HSE06 on r2SCAN geometries gives an H atom (neighbours Ga at 1.70 Å (which has 4 O), In at 1.98 Å (5 O); nearest O at 2.39 and 2.56 Å) at an O vacancy holding two H (charge 0; as two H on metals; the missing O was bonded to 2 In and 2 Ga; nearest metals Ga at 1.8 Å, In at 2.1 Å, Ga at 2.4 Å, In at 2.5 Å and In at 3.6 Å) in non-crystalline InGaZnO4 formed by cooling at 270 kelvin per picosecond (remark: such values missed their lab check, which had only other elements; a learned potential made the glass) an electric quadrupole coupling constant C_Q of the ²H nucleus of 0.074 MHz and an EFG tensor asymmetry of 0.06.